DFT results

Crystal & Space group & Case & Functional & Remark & Result & measured \\
\hline
alpha-cristobalite germanium(IV) oxide(001) surface & - & 11.0 Å film & SevenNet-0 (machine-learned potential) & - & surface energy σ 1.3 J/m2 & - \\
Al1 In1 N6 Sc4 & C2/m & neutral In-on-Sc antisite defect (In_Sc) (site 1 of 2), 24-atom cell & HSE06 hybrid DFT & - & calculated max. energy gap near E_F 2.407 eV; calculated energy of the lowest unoccupied state relative to the highest occupied state 2.407 eV & - \\
hafnium titanate & Pmn2_1 & - & DFT (PBE) & - & calculated band gap 3.4 eV & HfTiO4 (orthorhombic, Pbcn): optical gap = 3.42 eV (film, annealed, indirect allowed transition, XPS Hf:Ti 0.38:0.62, optical absorption) \\
CuAu-ordered GaInSb2 & - & Sn atom occupying a Ga lattice site (Sn_Ga), 25% Sn & DFT (PBEsol) & - & unit-cell parameter a 4.532 Å; c 6.397 Å; mean distance between the dopant and its 4 nearest neighbours 2.858 Å; volume change per atom 4.114 % & - \\
sodium yttrium tetrafluoride & - & film, in (11-20) orientation,, about 8 Å thick ({110} on the underlying cubic axes), with Tl for the outermost Y & HSEsol & - & calculated band gap 5.4 eV & - \\
Pt1 Si4 Ti1 Zr2 & Pm & Zn atom occupying a Si lattice site (Zn_Si) (next to 2 Si, 2 Ti and 3 Zr), 25% Zn & r2SCAN meta-GGA & - & electronic density of states near the Fermi level (within about 0.4 eV) 0.419 states/eV per atom & - \\
monoclinic zinc tungsten oxide(001) surface & - & 4.9 Å film & optB88-vdW & - & calculated E_g^dir 3.937 eV & - \\
MoAlSi & P3212 & (0001) surface, 4.4 Å film & DFT (PBEsol) & doubtful & electronic density of states near the Fermi level (within about 0.2 eV) 0.307 states/eV per atom & - \\
Cd1 Cr6 Ge1 & Pm-3 & neutral Ge-on-Cd antisite defect (Ge_Cd), 32-atom cell, from the pure elements & DFT (PBE) & doubtful: it includes the strain energy of another functional's geometry & energy of formation -2.9 eV & - \\
InGaAsSb & P3m1 & Se substituting for Sb, 1 in 9 & PET-OMat-S (machine-learned potential) & - & substitution energy -0.5 eV & - \\
As2 Mo1 Nb1(11-20) surface & P-6m2 & 7.9 Å film & DFT (PBEsol) & - & electron work function 4.3 eV & - \\
Al2 As1 Ga2 Sb3 & Pm & - & DFT (PBEsol) & - & VRH shear modulus G 31.66 GPa; polycrystalline Young's modulus (Hill) 80.11 GPa; isotropic Poisson ratio (VRH) 0.265; empirical Vickers hardness estimate 4.780 GPa & - \\
Ge3 Mg2 O8 & - & film, in (100) orientation,, about 10 Å thick (on the ordered crystal's own axes), with Zn for the outermost Mg & HSE06@PBE & - & E_vac − E_VBM 8.3 eV & - \\
InAl2B3N6 & Cm & - & DFT (PBEsol) & - & Al–neighbour distance averaged over the 4 closest atoms 1.887 Å; B–neighbour distance averaged over the 4 closest atoms 1.658 Å & - \\
Pt1 Se4 Ta1 & C2/c & - & DFT-LDA & - & calculated band gap 0.0 eV & - \\
Ge1 La1 O7 Si1 Y1 & P1 & - & DFT (PBE) & - & effective mass of electrons 0.50 mₑ & - \\
O8 Sn3 W1 & Pmmm & - & DFT (PBEsol) & - & unit-cell parameter a 3.174 Å; b-axis length 6.755 Å; c 6.855 Å & - \\
Bi1 Sb1 Se1 Te2 & P2_1/m & isolated sheet, 1 layer & r2SCAN+rVV10 & - & E_vac − E_CBM 4.4 eV & - \\
C2 In1 Sb1 Ti4 & P-6m2 & - & PET-MAD-S 1.6 (machine-learned potential) & - & ΔH_f -0.8 eV per atom & - \\
Nb1 S4 Se4 Ta1 W2 & P-6m2 & - & PBE+D3(BJ) & - & ρ_calc 7.803 g/cm^3; average nearest-neighbor distance 2.500 Å; unit-cell parameter a 3.290 Å; c 24.64 Å; Nb–neighbour distance averaged over the 6 closest atoms 2.464 Å; Ta–neighbour distance averaged over the 6 closest atoms 2.464 Å & - \\
Ge2 Pb1 Si1 & Pmm2 & - & DFT-LDA & - & electronic density of states near the Fermi level (within about 0.4 eV) 0.106 states/eV per atom & - \\
scandium monogermanide(110) surface & Cmcm & 11.1 Å film & DFT (PBEsol) & - & average nearest-neighbor distance 2.649 Å; geometric slab thickness excluding atomic radii 9.479 Å; shortest interatomic distance d_min 2.589 Å & - \\
Ga2 Se1 Te1 & P3m1 & isolated sheet, 2 layers & PBE+D3(BJ) & - & average nearest-neighbor distance 2.513 Å; geometric thickness (center to center of the outermost atoms) 12.87 Å; mean spacing of neighbouring layers 7.846 Å & - \\
Ge1 O4 Si1(010) surface & Cmmm & 6.2 Å film & DFT (PBEsol) & doubtful: it includes the strain energy of another functional's geometry & surface energy σ 1.0 J/m2 & - \\
Co1 Fe1 Ni1 Pt1 & P2/m & - & DFT-LDA & doubtful: it includes the strain energy of another functional's geometry & ΔH_f 0.0 eV per atom & - \\
boron nitride & - & isolated sheet & DFT (PBEsol) & - & E_vac − E_CBM 1.3 eV & - \\
Hf1 Se4 Ta1 & P2/m & - & PBE+D3(BJ) & - & electronic density of states near the Fermi level (within about 0.2 eV) 0.346 states/eV per atom & - \\
Co1 Na1 O1 Te1(11-20) surface & R3m & 6.5 Å film & DFT (PBEsol) & doubtful: the cells may differ in a second way, such as a distortion that only some of them made, so their differences needn't come from the stated change & net spin moment 0.3 μB/atom & - \\
Nb1 S1 Se1 & - & isolated sheet & DFT (PBEsol) & doubtful: the average over energy may be far from the value at the Fermi level itself, and can even change the other way & electronic density of states near the Fermi level (within about 0.4 eV) 0.688 states/eV per atom & - \\
PtSn4-type IrSn4(110) surface & - & 5.6 Å film & r2SCAN meta-GGA & - & electron work function 4.4 eV & - \\
Se4 Sn1 Ta1 & P2/m & isolated sheet, 2 layers & r2SCAN meta-GGA & - & electron work function 5.4 eV & - \\
Ge2 Ni1 Pt1(010) surface & Pmc2_1 & 18.2 Å film & r2SCAN+rVV10 & - & electronic density of states near the Fermi level (within about 0.2 eV) 0.452 states/eV per atom & - \\